At the r2SCAN meta-GGA level, an indium-on-tin substitution (In_Sn) (next to 4 Au and 2 Sb) in AuSn3Sb2 [I4/mmm, #139] (site fraction 1/15) shows an energy of substitution of -0.21 eV.
According to DFT (PBEsol), an iridium-on-copper substitution (Ir_Cu) in η-Ti4Cu2O (site fraction 1/8) has an energy of substitution of -1.44 eV.
At the HSE06 hybrid DFT level, a lutetium-on-niobium substitution (Lu_Nb) in B-Nb2O5 (site fraction 1/8) (remark: doubtful: it includes the strain energy of another functional's geometry) shows an energy of substitution of 3.75 eV.
At the r2SCAN meta-GGA level, a rhodium-on-germanium substitution (Rh_Ge) in lithium niobate-type ZnGeO3 (site fraction 1/8) shows an energy of substitution of 3.23 eV.